Calculated properties

Q: What does DFT-PBEsol give for CsNaOsO4 [I-4] (+1% axial strain in the [001] direction)?
A: The volume is 23 Å^3/atom.